First-principles data

| Compound | Symmetry | Case | Functional | Remark | Result |
|---|---|---|---|---|---|
| monoclinic ZrO2 | P21/c | Cl on O's site next to Ta on Zr's site, charge 0, spin 1, on the O site with 3 Zr at a mean 2.09 Å, about C1 symmetry, nucleus: Ta with 6 O at 2.10 to 2.22 Å and 1 Cl at 2.36 Å, part of the defect and with the most spin | DD-PBE0 on HSE06 geometries | - | net spin on the atom (in its Voronoi cell) 1.177 electrons |
| 4H-SiC | P63mc | Cl on C's site next to Ga on Si's site, 4H polytype, charge +1, spin 1/2, on the hexagonal site of C and the hexagonal site of Si, about Cs symmetry, nucleus: Cl with 3 Si at 2.22 to 2.47 Å and 1 Ga at 2.36 Å, part of the defect, 2.47 Å from the atom with the most spin | DD-PBE0 on HSE06 geometries | - | net spin on the atom (in its Voronoi cell) 0.021 electrons |
| hexagonal La2O3 | P-3m1, no. 164 | Mn dopant on a La site, charge -1, spin 5/2, about C3v symmetry, nucleus: La with 7 O at 2.37 to 2.82 Å, 3.91 Å from the atom with the most spin, mean of 6 alike | PBEsol on HSE06 geometries | - | net spin on the atom (in its Voronoi cell) 0.007 electrons |
| C | Fd-3m, no. 227 | Mg–Si complex (Mg_C–Si_C), charge -1, spin 1/2, about Cs symmetry, nucleus: Si with 4 C at 1.83 to 1.94 Å and 1 Mg at 2.22 Å, part of the defect, 1.94 Å from the atom with the most spin | HSE | - | net spin on the atom (in its Voronoi cell) 0.017 electrons; net p spin on the atom (in its PAW sphere) 0.003 electrons; net d spin on the atom (in its PAW sphere) 0.007 electrons |
| monoclinic HfO2 | P21/c, no. 14 | C–Li complex (C_O–Li_i), charge 0, spin 1/2, on the O site with 4 Hf at a mean 2.20 Å, about C1 symmetry, nucleus: O with 3 Hf at 2.04 to 2.15 Å, 2.9 Å from the atom with the most spin | r2SCAN on HSE06 geometries | - | net spin on the atom (in its Voronoi cell) 0.032 electrons |
| HfZrO4 | Pc | N on O's site next to Sc on Hf's site, polar orthorhombic phase, Hf and Zr in alternate (001) planes, charge +3, spin 1/2, on the O site with 2 Hf and 1 Zr at a mean 2.11 Å, about C1 symmetry, nucleus: Hf with 6 O at 2.05 to 2.23 Å and 1 N at 2.30 Å, 2.3 Å from the atom with the most spin | r2SCAN on HSE06 geometries | - | net spin on the atom (in its Voronoi cell) 0.002 electrons |
| zircon-type O4SiZr | - | P–H complex (P_Si–H_i), charge -1, spin 1/2, about C1 symmetry, nucleus: Zr with 8 O at 2.20 to 2.36 Å, with the most spin | DD-PBE0 on HSE06 geometries | this charge is never the stable one | net spin on the atom (in its Voronoi cell) 0.734 electrons |
| 3C-GaP | - | Pt dopant on a Ga site, charge -2, spin 1/2, about Cs symmetry, nucleus: P with 3 Ga at 2.31 to 2.32 Å and 1 Pt at 2.33 Å, 2.33 Å from the atom with the most spin | PBEsol on HSE06 geometries | - | net spin on the atom (in its Voronoi cell) 0.025 electrons |
| wurtzite GaN | - | Pt dopant on a Ga site, charge +2, spin 1/2, about Cs symmetry, nucleus: Pt with 4 N at 1.96 to 1.98 Å, part of the defect and with the most spin | HSE | - | net spin on the atom (in its Voronoi cell) 0.406 electrons; net s spin on the atom (in its PAW sphere) -0.003 electrons; net p spin on the atom (in its PAW sphere) 0.022 electrons; net d spin on the atom (in its PAW sphere) 0.328 electrons |
| zinc-blende InP | F-43m | Mn on In's site, charge -1, spin 5/2, about Td symmetry, nucleus: P with 4 In at 2.55 to 2.57 Å, 4.89 Å from the atom with the most spin, mean of 12 alike | DD-PBE0 on HSE06 geometries | - | net spin on the atom (in its Voronoi cell) 0.001 electrons |
| diamond cubic Si | - | Te–Zn complex (Te_Si–Zn_Si), charge +1, spin 1/2, about Cs symmetry, nucleus: Si with 4 Si at 2.35 to 2.36 Å, 3.78 Å from the atom with the most spin, mean of 2 alike | PBEsol on HSE06 geometries | probably depends on the cell's size | net spin on the atom (in its Voronoi cell) 0.012 electrons |
| diamond-cubic Ge | - | C–N complex (C_Ge–N_Ge), at the measured lattice, charge -2, spin 1/2, about C1 symmetry, nucleus: Ge with 4 Ge at 2.45 to 2.54 Å, 5.61 Å from the atom with the most spin | r2SCAN on HSE06 geometries | probably depends on the cell's size | net spin on the atom (in its Voronoi cell) 0.065 electrons |
| zinc-blende SiGe | F-43m | Ta on Si's site, an ordered alloy, charge 0, spin 1/2, about D2d symmetry, nucleus: Si with 4 Ge at 2.39 to 2.41 Å, 3.97 Å from the atom with the most spin, mean of 8 alike | DD-PBE0 on HSE06 geometries | - | net spin on the atom (in its Voronoi cell) 0.013 electrons |
| sinoite (N2OSi2) | - | N–N complex (N_O–N_O), charge +1, spin 1/2, about Cs symmetry, nucleus: Si with 1 O at 1.62 Å and 3 N at 1.72 to 1.75 Å, 5.59 Å from the atom with the most spin, mean of 2 alike | r2SCAN on HSE06 geometries | - | net spin on the atom (in its Voronoi cell) 0.001 electrons |
| beta-N4Si3 | P63/m, no. 176 | Pd dopant on a Si site, charge -2, spin 1, about Cs symmetry, nucleus: Si with 4 N at 1.66 to 1.75 Å, 3.19 Å from the atom with the most spin, mean of 2 alike | DD-PBE0 on HSE06 geometries | - | net spin on the atom (in its Voronoi cell) 0.012 electrons |
| anatase (O2Ti) | - | F–Y complex (F_O–Y_Ti), charge +1, spin 1/2, about C2v symmetry, nucleus: Y with 5 O at 2.14 to 2.33 Å and 1 F at 2.22 Å, part of the defect, 2.33 Å from the atom with the most spin | DD-PBE0 on HSE06 geometries | a lower, rearranged state exists | net spin on the atom (in its Voronoi cell) -0.002 electrons |
| zircon-type HfO4Si | - | La–vacancy complex (La_Hf–V_O), charge -2, spin 1/2, about Cs symmetry, nucleus: La with 7 O at 2.32 to 2.62 Å, part of the defect, 3.41 Å from the atom with the most spin | r2SCAN on HSE06 geometries | - | net spin on the atom (in its Voronoi cell) 0.177 electrons |
| cubic O3Y2 | Ia-3, no. 206 | Hf–vacancy complex (Hf_Y–V_Y), charge -1, spin 1/2, on the Y site with 6 O at a mean 2.28 Å and the Y site with 6 O at a mean 2.28 Å, about C1 symmetry, nucleus: Y with 6 O at 2.11 to 2.40 Å, 2.4 Å from the atom with the most spin | r2SCAN on HSE06 geometries | this charge is never the stable one | net spin on the atom (in its Voronoi cell) -0.007 electrons |
| rutile GeO2 | - | As dopant on a Ge site, charge 0, spin 1/2, about D2h symmetry, nucleus: Ge with 6 O at 1.87 to 1.92 Å, 2.9 Å from the atom with the most spin, mean of 2 alike | PBEsol on HSE06 geometries | this charge is never the stable one | net spin on the atom (in its Voronoi cell) 0.009 electrons |
| β-Ga2O3 | C2/m, no. 12 | Cd dopant on a Ga site, charge +1, spin 1, on the Ga site with 6 O at a mean 2.00 Å, about Cs symmetry, nucleus: Cd with 6 O at 2.06 to 2.20 Å, part of the defect, 2.17 Å from the atom with the most spin | r2SCAN on HSE06 geometries | - | net spin on the atom (in its Voronoi cell) 0.203 electrons |
| α-quartz O2Si | P3221, no. 154 | Al–Na complex (Al_Si–Na_i), charge +1, spin 1/2, about C1 symmetry, nucleus: Si with 4 O at 1.59 to 1.68 Å, 1.68 Å from the atom with the most spin | DD-PBE0 on HSE06 geometries | HSE06, which gave the structure, may spread the hole too far | net spin on the atom (in its Voronoi cell) -0.008 electrons |
| wurtzite AlN | P63mc, no. 186 | Ni dopant on an Al site, charge +1, spin 1, about C3v symmetry, nucleus: Al with 4 N at 1.88 to 1.90 Å, 3.14 Å from the atom with the most spin, mean of 6 alike | PBEsol on HSE06 geometries | may be spin-contaminated | net spin on the atom (in its Voronoi cell) 0.011 electrons |
| α-Al2O3 | R-3c | interstitial Co, charge 0, spin 1/2, about C1 symmetry, nucleus: Co with 4 O at 1.91 to 2.24 Å and 1 Al at 2.07 Å, part of the defect and with the most spin | r2SCAN on HSE06 geometries | this charge is never the stable one | net spin on the atom (in its Voronoi cell) 1.091 electrons |
| zinc-blende AsGa | - | Zn–vacancy complex (Zn_Ga–V_As), charge -1, spin 1/2, about Cs symmetry, nucleus: Ga with 3 As at 2.51 to 2.64 Å and 1 Ga at 2.88 Å, 3.55 Å from the atom with the most spin, mean of 2 alike | DD-PBE0 on HSE06 geometries | this charge is never the stable one | net spin on the atom (in its Voronoi cell) 0.045 electrons |
| rutile O2Sn | - | Zn–Zn complex (Zn_Sn–Zn_Sn), charge -3, spin 1/2, about Cs symmetry, nucleus: Sn with 6 O at 2.02 to 2.09 Å, 4.84 Å from the atom with the most spin, mean of 2 alike | HSE | - | net spin on the atom (in its Voronoi cell) 0.000 electrons |